Ruddlesden–Popper Sr3V2O7 [I4/mmm] by r2SCAN+DMFT at 600 K, paramagnetic => largest DMFT instantaneous on-site magnetic moment (z component) 1.55 μ_B, calculated energy gap of the paramagnetic state from dynamical mean-field theory 0.0 eV
CoFe3(PO4)4 [Pm] by PBEsol+DMFT at 600 K, paramagnetic => largest DMFT instantaneous on-site magnetic moment (z component) 4.77 μ_B, largest long-lived local moment along one axis in paramagnetic DMFT 4.74 μ_B, calculated energy gap of the paramagnetic state from dynamical mean-field theory 4.2 eV